baddeleyite-type HfO₂, defect pair of substitutional F on the O site and substitutional La on the Hf site, most stable geometry for each charge state
functional: HSE06
remark: the supercell may bias an open shell's anisotropy; not checked against measurements
lowest principal elastic dipole moment at charge +1 and EF = Ev (positive sign: defect expands the lattice): 11.2 eV
intermediate principal double-force moment of the defect (elastic dipole, positive = expansive), charge +1, Fermi level at the top of the valence band: 20.9 eV
elastic dipole tensor, max. principal value (q = +1, EF at VBM, > 0 for expansion): 26.9 eV

diamond-cubic Ge [Fd-3m], As on Ge's site next to Sb on Ge's site, in its lowest form at each charge
functional: DD-r2SCAN
remark: the pair may not be bound
lowest principal elastic dipole moment at charge +2 and EF = Ev (positive sign: defect expands the lattice): 7.5 eV
intermediate principal double-force moment of the defect (elastic dipole, positive = expansive), charge +2, Fermi level at the top of the valence band: 7.8 eV
elastic dipole tensor, max. principal value (q = +2, EF at VBM, > 0 for expansion): 7.8 eV

AlN (aluminum nitride), defect pair of substitutional Ca on the Al site and substitutional Zn on the Al site, most stable geometry for each charge state
functional: r2SCAN
remark: the spin is unsure; not checked against measurements
lowest principal elastic dipole moment at charge +1 and EF = Ev (positive sign: defect expands the lattice): 18.2 eV
intermediate principal double-force moment of the defect (elastic dipole, positive = expansive), charge +1, Fermi level at the top of the valence band: 20.1 eV
elastic dipole tensor, max. principal value (q = +1, EF at VBM, > 0 for expansion): 22.0 eV

diamond cubic Si [Fd-3m], Bi on Si's site next to C on Si's site, in its lowest form at each charge
functional: DD-r2SCAN
lowest principal elastic dipole moment at charge +1 and EF = Ev (positive sign: defect expands the lattice): -5.4 eV
intermediate principal double-force moment of the defect (elastic dipole, positive = expansive), charge +1, Fermi level at the top of the valence band: -5.4 eV
elastic dipole tensor, max. principal value (q = +1, EF at VBM, > 0 for expansion): -2.7 eV

GaN (gallium nitride), defect pair of substitutional Ca on the Ga site and a Li interstitial, most stable geometry for each charge state
functional: HSE06
remark: not checked against measurements
lowest principal elastic dipole moment at charge +1 and EF = Ev (positive sign: defect expands the lattice): 13.0 eV
intermediate principal double-force moment of the defect (elastic dipole, positive = expansive), charge +1, Fermi level at the top of the valence band: 19.3 eV
elastic dipole tensor, max. principal value (q = +1, EF at VBM, > 0 for expansion): 22.5 eV

zinc-blende AlAs [F-43m], Si on Al's site next to a vacancy of As, in its lowest form at each charge
functional: HSE06
remark: not checked against measurements
lowest principal elastic dipole moment at charge -1 and EF = Ev (positive sign: defect expands the lattice): -23.5 eV
intermediate principal double-force moment of the defect (elastic dipole, positive = expansive), charge -1, Fermi level at the top of the valence band: -11.6 eV
elastic dipole tensor, max. principal value (q = -1, EF at VBM, > 0 for expansion): -3.1 eV

ZrSiO₄ [#141], defect pair of substitutional N on the O site and substitutional Y on the Zr site, most stable geometry for each charge state
functional: r2SCAN
remark: the supercell may bias an open shell's anisotropy; not checked against measurements
algebraically smallest eigenvalue of Pij, the elastic dipole tensor, in the 0 charge state (positive if the crystal expands): 11.9 eV
second-largest principal component of the elastic dipole tensor for charge state 0 (positive if the defect expands the lattice): 15.3 eV
elastic dipole tensor, max. principal value (q = 0, > 0 for expansion): 17.9 eV

low quartz (SiO₂), defect pair of substitutional Ga on the Si site and substitutional Ga on the Si site, most stable geometry for each charge state
functional: HSE06
remark: the supercell may bias an open shell's anisotropy; not checked against measurements
lowest principal elastic dipole moment at charge -1 and EF = Ev (positive sign: defect expands the lattice): 0.9 eV
intermediate principal double-force moment of the defect (elastic dipole, positive = expansive), charge -1, Fermi level at the top of the valence band: 2.7 eV
elastic dipole tensor, max. principal value (q = -1, EF at VBM, > 0 for expansion): 7.3 eV

α-Al₂O₃, defect pair of substitutional N on the O site and substitutional Si on the Al site, most stable geometry for each charge state
functional: DD-r2SCAN
remark: not checked against measurements
algebraically smallest eigenvalue of Pij, the elastic dipole tensor, in the 0 charge state (positive if the crystal expands): -2.7 eV
second-largest principal component of the elastic dipole tensor for charge state 0 (positive if the defect expands the lattice): -1.7 eV
elastic dipole tensor, max. principal value (q = 0, > 0 for expansion): -0.3 eV